When the (11-20) facet of Ca1 Co1 Ga4 Ni2 [R-3m] (film 6.0 angstroms in thickness) is calculated with GGA-PBEsol, the density of states within about 0.2 eV of the Fermi level is 0.655 states/eV per atom. We ran r2SCAN+rVV10 on Sc1 Zn6 Zr2 [P6/mmm] and found that its density of states within about 0.2 eV of the Fermi level is 0.628 states/eV per atom. When the (11-20) facet of La1 P1 Rh1 [P6_3/mmc] (film 8.2 angstroms in thickness) is calculated with MS1, the density of states within about 0.2 eV of the Fermi level is 0.843 states/eV per atom. We ran HSE06 hybrid DFT on the (1 0 0) facet of B1 Co1 La1 N1 [P4/nmm] (film 9.2 angstroms in thickness) and found that its density of states within about 0.2 eV of the Fermi level is 0.217 states/eV per atom.